Simulation summary

| crystal | system | functional | remark | lowest-energy charge state over the entire GaN bandgap [e] |
|---|---|---|---|---|
| V_N defect in the interface region of SiO$_{2}$ on GaN(1-100) | 1.8 Å into the GaN from interface 2, at a site bonded to 4 Ga | r2SCAN meta-GGA | one site in one model; shallow levels aren't counted; the defect moves or rebonds away from this site | 1 |
| Si dangling bond back-bonded to three N atoms near the interface of Si$_{3}$N$_{4}$ on the polar faces of GaN | 1.0 Å into the amorphous Si3N4 from interface 2, the N face, (000-1), of GaN against Si3N4 | r2SCAN meta-GGA | one site in one model; shallow levels aren't counted | 1 |